Computed values

Within DFT (PBEsol), CuAu-I GaAlAs2 is found to have a computed energy band gap of 1.0 eV.
Within DFT (PBE), a vanadium atom occupying a chromium lattice site in a sheet of CrMn2O6 (1 in 4) is found to have a lattice parameter along the a axis of 5.029 Å, a vertical height h between the lowest and highest atoms of 1.940 Å, an average bond length at the dopant site (6 nearest neighbors) of 1.908 Å and a per-atom area change ΔA/A_0 of 0.377 %.
Within optB88-vdW, Pt3SSe5 [P3m1] is found to have an electronic density of states near the Fermi level (within about 0.4 eV) of 0.229 states/eV per atom.
Within DFT-LDA, the (100) SiGe surface [Iba2] (6.8 Å film, hydrogen-capped) is found to have an ionisation energy of 4.4 eV.
An iron atom occupying a cobalt lattice site (site 1 of 4) in TaNb3Co8 [R3m] (12.5% Fe) was studied in DFT (PBE), where its electronic density of states near the Fermi level (within about 0.4 eV) equals 1.438 states/eV per atom, its spin polarization near E_F equals -7.16 %, its total magnetic moment per cell equals 2.636 μB and its largest local magnetic moment (spin contribution) equals 1.366 μB.
Within PET-OMat-S+D3(BJ) (machine-learned potential), a neutral scandium vacancy (site 1 of 2) in Sc4In3N7 [C2/m] (42-atom cell, from the pure elements) is found to have an E_form of 9.2 eV.
Within DFT (PBE), the (100) CoAl surface [Pmmn] (9.4 Å film) is found to have an electronic density of states near the Fermi level (within about 0.2 eV) of 0.983 states/eV per atom, a spin polarization near E_F of -22.72 % and a largest local magnetic moment (spin contribution) of 1.029 μB.
Within DFT (PBE), the (010) fergusonite LaNbO4 surface (11.4 Å film) is found to have an ionisation energy of 6.6 eV.
the (110) Y2PtZn surface [P4/mmm] (12.6 Å film) was studied in r2SCAN meta-GGA, where its electronic density of states near the Fermi level (within about 0.2 eV) equals 0.622 states/eV per atom.
Within DFT (PBEsol), an antimony atom occupying a silicon lattice site in CrB-type CaSi (12.5% Sb) (remark: doubtful: the average over energy may be far from the value at the Fermi level itself, and can even change the other way) is found to have an electronic density of states near the Fermi level (within about 0.4 eV) of 0.459 states/eV per atom.
LaScSb [I4/mmm] was studied in DFT (PBEsol), where its lattice parameter along the a axis equals 4.482 Å, its lattice parameter c equals 16.51 Å, its density ρ equals 6.120 g/cc, its average nearest-neighbor distance equals 3.111 Å and its shortest interatomic distance d_min equals 3.028 Å.
the (010) YZrPt2 surface [Amm2] (3.5 Å film) was studied in PW91 (remark: doubtful: it includes the strain energy of another functional's geometry), where its specific surface energy equals 1.5 J/m².
Within PET-MAD-S 1.6 (machine-learned potential), the (100) MgHg4Te5 surface [I-4m2] (4.6 Å film) is found to have a specific surface energy of 0.2 J/m².
Within DFT (PBE), an aluminum atom occupying a lead lattice site in Rb2PbO3 [Cmc21] (1 in 6) is found to have a lattice parameter along the a axis of 11.00 Å, a lattice constant b of 7.563 Å, a lattice parameter c of 6.011 Å, an average bond length at the dopant site (5 nearest neighbors) of 1.898 Å and a volume change per atom of -2.525 %.
the (100) Cu4Al3 surface [C2/m] (12.7 Å film) was studied in PW91, where its electronic density of states near the Fermi level (within about 0.2 eV) equals 0.272 states/eV per atom.
the (0001) ilmenite-type ZnTiO3 surface (18.4 Å film) was studied in HSEsol, where its conduction band minimum below the vacuum level equals 2.6 eV.
Experiment gives BN (cubic, F-43m) an electron affinity of -0.3 eV. Within r2SCAN meta-GGA, the (110) c-BN surface (7.7 Å film) is found to have a conduction band minimum below the vacuum level of 3.8 eV.
the (100) YTaO4 surface [P21] (10.2 Å film) was studied in DFT (PBEsol), where its average nearest-neighbor distance equals 1.996 Å, its distance between the top and bottom atomic planes of the slab equals 9.560 Å and its shortest interatomic distance d_min equals 1.838 Å.
A neutral carbon vacancy (site 8 of 8) in TiSiC2 [P3m1] (48-atom cell, from the pure elements) was studied in DFT-LDA (remark: doubtful: it includes the strain energy of another functional's geometry), where its E_form equals 1.4 eV.
Within PBE+D3(BJ), AgSiF6 [P-1] is found to have a V/N of 13 Å^3/atom.
Within PET-OMat-S (machine-learned potential), a neutral molybdenum vacancy in TiMo2CrB4 [Amm2] (24-atom cell, from the pure elements) is found to have an E_form of 3.4 eV.
Within DFT (PBE), CdMg3Se2Te2 [Cmm2] is found to have a bulk modulus B_0 of 39 GPa.
A neutral germanium vacancy in cubic Mg2Ge (24-atom cell, Mg-rich) was studied in DFT (PBEsol) (remark: doubtful), where its E_form equals 1.5 eV.
Within DFT (PBE), the (0001) surface of ScInO3 [R-3] (9.7 Å film) is found to have a conduction band minimum below the vacuum level of 3.4 eV.